Simulation summary

r2SCAN+rVV10 predicts that tetragonal tantalum niobium vanadium nitride (Ta2NbVN4) (P4mm) (remark: not the ground state; doubtful) has a cell volume per atom of 10.2 Å³/atom.

HSE gives hexagonal AlB2 (aluminum diboride) (P6/mmm) a calculated electronic band gap of 0.00 eV.

DFT-LDA gives monoclinic TiTe2Se (P21/m) a density of electronic states g(E) within roughly 0.4 eV on either side of the Fermi level of 0.301 states/eV per atom and a highest Γ-point phonon frequency of the simulation cell of 284.3 1/cm.

PET-MAD-S 1.6 (machine-learned potential) predicts that Nb2GaAl3 (R-3m) has a lowest optical-branch frequency at the BZ center (negative for an imaginary mode) of 104.6 1/cm.

PET-OMat-S (machine-learned potential) gives RbNaLi2S2 (P4mm) a K0 of 23 GPa.

GGA-PBEsol predicts that α-ThSi2-type lanthanum digermanide (I41/amd) (+1.5% [001] uniaxial strain, lateral dimensions fixed) has a lowest optical-branch frequency at the BZ center (negative for an imaginary mode) of 56.60 1/cm.

HSE predicts that alpha-quartz silica (3 GPa) has a calculated electronic band gap of 7.96 eV. Measurements on SiO2 (quartz, P3121) at ambient pressure find a band gap of 9.0 eV (approximate).

DFT-LDA predicts that MgCd2HgS4 (Pm) (+2.4% uniaxial strain along [001]) has a cell volume per atom of 24.2 Å³/atom.

GGA-PBEsol predicts that tetragonal KIF (I4/mmm) (remark: without LO-TO splitting) has a top zone-centre optical mode of 291 1/cm.

HSE gives tetragonal intermetallic Pt2InSn (P4/mmm) a lowest optical-branch frequency at the BZ center (negative for an imaginary mode) of 28.05 1/cm.

r²SCAN predicts that wurtzite beryllium selenide has an a-axis lattice constant of 3.643 Å, a c-axis lattice parameter of 6.010 Å, a mass density of 4.230 g/cm³, a mean nearest-neighbour (NN) spacing of 2.236 Å and an average bond length from Be to its 4 closest atoms of 2.239 Å. In experiments on BeSe (sphalerite, F-43m), the density is 4.315 g/cm³.

HSE12s gives tetragonal intermetallic SrHg2Al2 (I4/mmm) a calculated electronic band gap of 0.00 eV.

PBEsol+D3(BJ)-ATM gives orthorhombic InAl3PAsSb2 (Amm2) a K0 of 65 GPa.

PET-MAD-S 1.6+D3(BJ) (machine-learned potential) predicts that orthorhombic indium aluminum nitride (In3Al2N5) (Imm2) has a mean κ_lat (T = 300 K) of 58.60 W/mK and a lattice thermal conductivity (κxx + κyy + κzz)/3 at room temperature with one isotope per element of 59.09 W/mK.

GGA-PBEsol gives cubic potassium strontium phosphide (KSrP) (F-43m) a polycrystalline shear modulus in the Voigt-Reuss-Hill approximation of 14.53 GPa, a VRH Young's modulus of 37.44 GPa, a C11 of 57.48 GPa, a C12 of 15.39 GPa and a C44 of 11.30 GPa.

r²SCAN predicts that rhombohedral sodium bismuth selenide (NaBiSe2) (R3m) has a formation energy of -0.82 eV per atom.